First-principles data

At the r2SCAN ΔSCF on r2SCAN+rVV10 geometries level, a surface Hf atom (bonded to 6 O; 1.9 Å below the surface's top heavy atom; one of 6 alike) of hydroxylated m-HfO2(-111) with terminal and bridging OH coverages of 2.3 and 2.3 nm⁻² (remark: its lab check passed, but had no case like this; its calibration, in a metal, may not carry over; less sure for a transition metal in a compound) shows a core-level Hf 4f7/2 binding energy (from the vacuum level, calibrated to one measured line) of 21.52 eV. According to HSE06 ΔSCF on r2SCAN+rVV10 geometries, a Hf atom (in Cl3Hf; bonded to 3 Cl, and to 3 O of the surface) of the adsorbed product of the step O-H* + HfCl4 → O-HfCl3* + HCl on surface-hydroxylated (0001) α-Al2O3 (areal density of bridging OH = 15.3 nm⁻²) (0.73 nm⁻² coverage) (remark: its lab check passed, but had no case like this; its calibration, in a metal, may not carry over; the product may have lower forms; less sure for a transition metal in a compound) has a core-level Hf 4f7/2 binding energy (from the vacuum level of the adsorbate-free surface, calibrated to one measured line) of 21.08 eV. According to HSE06 ΔSCF on r2SCAN+rVV10 geometries, a Hf atom (bonded to 3 N and 5 C, and to O of the surface) of intact adsorbed HfCp(NMe2)3 on dried amorphous SiO2, with strained, exposed Si and 1.4 free OH per nm² (coverage 0.69 per nm²) (remark: its lab check passed, but had no case like this; one small patch, and a learned potential made the glass; the surface is metastable, as it has a lower form; partly dissociated, with a bond stretched by over 18%; its calibration, in a metal, may not carry over; less sure for a transition metal in a compound) has a core-level Hf 4f7/2 binding energy (from the vacuum level of the adsorbate-free surface, calibrated to one measured line) of 22.40 eV. At the r2SCAN ΔSCF on r2SCAN+rVV10 geometries level, a Hf atom (bonded to 4 Cl, and to N of the surface) of intact adsorbed HfCl4 on β-Si3N4(0001) with 6.0 NH2 and 6.0 NH per nm² (coverage 0.67 per nm²) (remark: its lab check passed, but had no case like this; its calibration, in a metal, may not carry over; less sure, as electrons probably drifted into a level that the hole pulls down; less sure for a transition metal in a compound) shows a core-level Hf 4f7/2 binding energy (from the vacuum level of the adsorbate-free surface, calibrated to one measured line) of 21.63 eV. According to PBEsol ΔSCF on r2SCAN+rVV10 geometries, a Hf atom (in Cl2Hf; bonded to 2 Cl, and to 4 O of the surface) of the adsorbed product of the step HfCl3* → HfCl2* + Cl* (earlier: HfCl4 dissociates at its bond to Cl) on bare anatase TiO2(101) (coverage 0.86 per nm²) (remark: its lab check passed, but had no case like this; its calibration, in a metal, may not carry over; the product may have lower forms; less sure for a transition metal in a compound) has a core-level Hf 4f7/2 binding energy (from the vacuum level of the adsorbate-free surface, calibrated to one measured line) of 21.86 eV. At the HSE06 ΔSCF on r2SCAN+rVV10 geometries level, a Hf atom (bonded to 4 N, and to 2 O of the surface) of intact adsorbed Hf(NEtMe)4 on clean monoclinic ZrO2(-111) surface (0.75 nm⁻² coverage) (remark: its lab check passed, but had no case like this; its calibration, in a metal, may not carry over; less sure for a transition metal in a compound) shows a core-level Hf 4f7/2 binding energy (from the vacuum level of the adsorbate-free surface, calibrated to one measured line) of 20.46 eV. According to RPBE ΔSCF on r2SCAN+rVV10 geometries, a Hf atom (bonded to 4 N, and to N of the surface) of intact adsorbed Hf(NMe2)4 on bare TiN(100) surface (0.86 nm⁻² coverage) (remark: its lab check passed, but had no case like this; its calibration, in a metal, may not carry over; less sure for a transition metal in a compound) has a core-level Hf 4f7/2 binding energy (from the Fermi level, calibrated to one measured line) of 15.80 eV.